Si2H6 on clean C54-TiSi2(001), coverage 0.64 per nm², reacted: split into 2 × SiH3 (on Si and Ti), 1 Si-Si bond opened
functional: optB88-vdW
remark: not checked against measurements; the thin slab distorts; the surface is metastable, as it has a lower form; other products may be lower
reactive adsorption energy E_ads vs. gas-phase adsorbate (more negative = stronger binding): -1.99 eV

substitutional Cl on Al sites at the Al3Sc(111)/TaN(0001) interface (WC-type TaN, N-terminated), 0.87 nm² of interface per solute atom, surface cell ratio 1:4, relative rotation 0°, residual TaN strain -1.6% / -1.6%
functional: PBEsol
remark: the same calculation in r2SCAN missed its lab check; an idealized interface, with no sites tried inside the TaN; the fracture surfaces are metastable; the conductor would break within itself first
free-surface minus interface segregation energy per solute atom (Rice-Wang, negative = embrittling), with the solute on the TaN fracture surface: -2.45 eV

the gas-phase oxidative addition Ru(CO)4 + CH3CH2I → Ru(C2H5)I(CO)4
functional: ωB97M-V//ωB97X-D3(BJ)
Eckart tunneling coefficient of the highest-lying transition state at 100 °C: 1.2
Eckart tunneling coefficient of the highest-lying transition state at 200 °C: 1.1
Eckart tunneling coefficient of the highest-lying transition state at 300 °C: 1.1
Eckart tunneling coefficient of the highest-lying transition state at 400 °C: 1.1

hydroxylated m-HfO2(-111) with terminal and bridging OH coverages of 2.3 and 2.3 nm⁻², C atom (in C12H27HfO3; bonded to 3 H and C; one of 9 alike) of the adsorbed product of the step O-H* + Hf(OtBu)4 → O-Hf(OtBu)3* + tBuOH, adsorbed at a surface density of 0.76 × 10¹⁴ per cm²
functional: HSE06 ΔSCF on r²SCAN+rVV10 geometries
remark: not checked against measurements; the product may have lower forms
core-level C 1s binding-energy shift (relative to C bonded to 3 H and C in gaseous Hf(OtBu)4): 0.18 eV

one excess H2O in molecular or dissociated (2 OH) form in a-InGaZnO (In/Ga/Zn = 1/2/1), at a site beside a void where it rests at charge 0 as two hydroxyls, with O bonded to Ga at 2.06 Å, In at 2.19 Å, In at 2.39 Å, and O bonded to Ga at 1.90 Å, Zn at 2.20 Å, Zn at 2.32 Å
functional: DD-PBE0
remark: a learned potential made the glass; not checked against measurements, and a related check on crystals missed; one site in one model; includes a lasting rearrangement of the glass
E(2 OH) − E(intact molecule): -0.91 eV

α-gallia, gallium-site sodium
functional: r²SCAN with HSE06 band edges
remark: a further charge may be stable
q_max (stable charge states): 2 e
lowest stable net charge: -2 e

dried non-crystalline SiO2 featuring exposed, strained Si sites and free OH groups at an areal density of 1.4 nm⁻², reaction AsH3 → AsH2* + H* (opening one of the surface's Si-O bonds), in-plane cell area 1.45 nm²
functional: r²SCAN+rVV10
remark: this method missed its lab check on barriers; one patch of a glass that a learned potential made; the slab has a lower form
reaction barrier from the adsorbed state: 1.31 eV
transition-state level, with the zero of energy at the separated reactants: 0.90 eV

[Hf(OH)6]2- + C2H5NO2 = [Hf(C2H4NO2)(OH)5]2- + H2O (aqueous), ligand, in any protonation state: glycinate
functional: r²SCAN-D4/SMD//B3LYP-D4 with no outer waters
remark: not checked against measurements, and ωB97M-V/SMD's mean absolute error on binding constants is 8.1 log units
log K at 25 °C: 4.1

calcium difluoride (CaF2) [Fm-3m], calcium-site tungsten
functional: r2SCAN
remark: the spin is unsure
μ_W in the PAW sphere at defect charge state q = +2: 1.82 Bohr magnetons
μ_W in the PAW sphere at defect charge state q = +1: 2.69 Bohr magnetons

a-InGaZnO4 model prepared by cooling at 270 K/ps, O atom (bonded to 1 In, 2 Ga and 1 Zn at 1.92 to 2.23 Å), defect-free, melt-quenched sample 1
functional: r²SCAN with semicore states
remark: such values missed their lab check; a learned potential made the glass
¹⁷O quadrupolar coupling constant C_Q: -2.47 MHz

gas-phase dissociative ionization e⁻ + InMe(NCO) → In(NCO)⁺ + CH3 + 2 e⁻
functional: ωB97M-V//ωB97X-D3(BJ)
remark: not checked against measurements
thermochemical threshold at 0 K: 9.96 eV

atomic N adsorbed on Al/Sc-terminated Al3Sc(111)
functional: rev-vdW-DF2
smallest bond length between N of the adsorbate and Al of the surface: 1.83 Å
smallest bond length between N of the adsorbate and Sc of the surface: 1.98 Å

wurtzite gallium mononitride [P6_3mc], defect pair of nitrogen-site phosphorus and nitrogen-site phosphorus, charge 0, atom: Ga with 2 N at 1.91 to 1.92 Å and 2 P at 2.20 Å, 2.2 Å from the defect
functional: PBEsol ΔSCF on r²SCAN geometries
remark: such values missed their lab check, which had only other elements
Ga 2p core-level binding energy shift from the defect-free crystal: -0.28 eV

gas-phase ligand exchange Si(CH3)3(N(CH3)2) + SiH3N(CH3)2 → Si(CH3)2(N(CH3)2)2 + SiH3CH3
functional: ωB97M-V//ωB97X-D3(BJ)
remark: not checked against measurements
enthalpy of activation at 298 K (singlet pathway, from separated reactants): 198.1 kJ mol⁻¹

O2* → 2 O* on EtCp-precovered Ru(0001) (1.9 EtCp/nm²), slab cell with a surface area of 1.59 nm²
functional: harmonic transition-state theory on RPBE//rev-vdW-DF2
remark: any barrier to entering the layer is left out; no saddle, as the path falls straight to the products
log₁₀ of the reaction probability per gas-surface collision at 300 °C, without blocking by the layer: 0.0

4H-SiC [P63mc], Mo on C's site, 4H polytype, hexagonal (h) C site, charge +2, Mo relaxed off the site, like an interstitial beside a vacancy, no free-carrier scattering, 1e20 defects/cm³, 300 K, relaxation-time approximation
functional: PBEsol (partly with r²SCAN force constants) + T-matrix and Boltzmann transport
remark: the same calculation in r2SCAN missed its lab check on dopants that give free carriers; the defect's scattering is probably a little low; from a small supercell, whose images affect the defect strongly
upper cutoff frequency for 50% of the cumulative phonon thermal conductivity: 2.0 THz
mean free path below which phonons carry 50% of the heat: 1700 nm

formation of C* and OH* from CH* and O* on the Rh(211) facet
functional: RPBE//rev-vdW-DF2
remark: not checked against measurements
ΔrE for separately adsorbed species: -0.25 eV

amorphous In-Zn mixed oxide with a molar In-to-Zn ratio of 1:1, O atom (bonded to 2 In and 2 Zn; 4.00 Å from the defect) at interstitial H (charge -1; as H on metal; nearest metals Zn at 1.6 Å, In at 2.1 Å, In at 2.3 Å, Zn at 2.6 Å and Zn at 3.1 Å)
functional: r2SCAN
remark: such values missed their lab check; a learned potential made the glass; usually not the lowest form at this charge; includes a lasting rearrangement of the glass; the sign means little, as η is near 1
¹⁷O quadrupolar coupling constant C_Q: 1.35 MHz
ηQ: 0.95

aqueous ligand substitution [Sb(OH)3] + C2H2O4 → [Sb(C2O4)(OH)(H2O)] + H2O, ligand, in any protonation state: oxalate
functional: ωB97M-V/SMD//B3LYP-D4 with 12 explicit outer waters
remark: not checked against measurements, and ωB97M-V/SMD's mean absolute error on binding constants is 1.8 log units
log K at 25 °C: 6.9
standard reaction free energy ΔG° at 25 °C: -39.4 kJ mol⁻¹

Si2ON2 [Cmc21], interstitial Ta, with the pure elements as reservoirs
functional: HSE06
remark: a lower state may be missing; a hybrid suits this metal reservoir poorly; not checked against measurements
E_form (EF at midgap): 6.37 eV
lowest-formation-energy charge state at midgap: 2 e
E_f(q = +4, EF = E_VBM): -2.46 eV
E_f(q = +3, EF = E_VBM): -2.28 eV
E_f(q = +2, EF = E_VBM): -0.23 eV
E_f(q = +1, EF = E_VBM): 3.29 eV

an extra Cu atom in amorphous TiO2, charge +1, Fermi level at mid-gap, mean over cells' lowest sites
functional: r²SCAN+rVV10 on r²SCAN geometries
remark: not checked against measurements; a learned potential made the glass
solution energy referenced to bulk Cu: -0.56 eV
solution energy relative to a free copper atom: -4.70 eV

gaseous GeCl2(OH), name: dichloro(hydroxo)germanium
functional: ωB97X-D3(BJ)
ZPE correction: 0.441 eV
harmonic wavenumber of the lowest-frequency vibration: 130 cm^-1
highest vibrational frequency in the harmonic approximation: 3864 cm^-1

the gas-phase dissociation Co(O2CH)⁺ → Co + O2CH⁺ (rearranged)
functional: ωB97M-V//ωB97X-D3(BJ)
remark: not checked against measurements
dissociation energy D_0: 3.98 eV

Si(100)-(2×1) surface with every surface dimer terminated by one H per atom, etch step (*O)(*Si)(*SiH)SiH + H2O2(g) → (*O)(*SiH)SiH(OH) + *Si(OH) (H2O2 breaking the Si-Si back bond; O inserted in one of its back bonds), 1.18 nm² slab cell
functional: RPBE//r²SCAN+rVV10
remark: not checked against measurements
product energy with respect to the separated reactants: -4.00 eV

gas-phase dissociative ionization e⁻ + HfMeCl → HfCl⁺ + CH3 + 2 e⁻
functional: PBE0-D3(BJ)//ωB97X-D3(BJ)
remark: not checked against measurements
thermochemical threshold at 0 K: 10.03 eV

Rh(acac) + H2 → RhH2(acac) (oxidative addition, gas phase), acac: acetylacetonate
functional: PBE0-D3(BJ)//ωB97X-D3(BJ)
remark: the same calculation in ωB97M-V missed its lab check on activation energies; a ground state's spin is unsure
enthalpy of the transition state at 298 K relative to the separated reactants for step 2 of 2 on the triplet pathway: -37.4 kJ mol⁻¹

La,Si-codoped polar orthorhombic (Pca2_1) Hf0.5Zr0.5O2 with La on 6.25% and Si on 3.12% of the cation sites and compensating vacancies on 1.56% of the O sites, no applied stress, random alloy modelled by one Zr15Hf14La2SiO63 SQS, single-domain, axis convention: 1 the longest axis, 3 parallel to P on the fluorite-referenced branch
functional: r²SCAN+rVV10
remark: not checked against measurements
C44: 80 GPa
C55: 70 GPa
C66: 105 GPa

AlLu [Pbcm], r2SCAN cell and atomic positions, with b > a > c
functional: HSE06 + Boltzmann transport with a constant mean free path
remark: the same calculation in r2SCAN missed its lab check; the mean Hall coefficient's sign depends on the scattering that is assumed
Hall carrier density at 295 K from the absolute value of the average Hall coefficient: 7.83 ×10²² cm⁻³
Hall mobility per nanometre of carrier mean free path (T = 295 K): 0.327 cm2/V·s

GaAs (F-43m) with S on 6.25% of the As sites (1.4×10²¹ cm⁻³), periodic array of neutral dopants, at the undoped r2SCAN lattice, no spin-orbit coupling
functional: r2SCAN
remark: the same calculation in HSE06 missed its lab check
band-filling shift of the absorption edge for as many electrons in the rigid bands of the dopant-free host: 0.962 eV
m*e,opt of the undoped host in the RBA at matched carrier density: 0.234 m_e
unscreened ħω_p (undoped host, rigid bands, same electron concentration): 2.84 eV

beta-trisilicon tetranitride, defect pair of silicon-site hafnium and silicon-site boron, charge 0, C1 but nearly Cs symmetry, local vibrational mode: the 3rd highest of 3, mostly of atoms other than the defect's B, in a phonon gap
functional: r2SCAN
remark: its lab check passed, but had no case like this; may lie within the host's longitudinal optical band
mode frequency (harmonic): 753 cm^-1
harmonic LVM frequency for ¹⁰B instead of ¹¹B at the defect B site: 755 cm^-1

clean (110) surface of GaAs, reaction Mg(C5H5)2(g) → MgC5H5* + C5H5* (dissociative adsorption; MgC5H5 goes to the Ga atom and C5H5 to the As atom) at two top atoms that surface each other across a trough (bare Ga and bare As), in-plane supercell area 1.35 nm²
functional: r²SCAN+rVV10
remark: this method missed its lab check on barriers; a lower path may exist
activation barrier relative to an intermediate: 2.39 eV
ΔE‡ measured from the infinitely separated reactants: 1.40 eV
backward reaction barrier: 0.44 eV
effective energy barrier (largest climb from any state to any later state on the path): 2.39 eV

gas-phase reaction ZrI → Zr + I
functional: a collision-limit estimate on ωB97M-V//PBE0-D3(BJ)
remark: not checked against measurements; spin-orbit coupling is treated only roughly; a ground state's spin is unsure
log10 k∞ (s⁻¹), upper bound, 200 °C: -18.9
log10 k∞ (s⁻¹), upper bound, 300 °C: -13.1
log10 k∞ (s⁻¹), upper bound, 400 °C: -9.0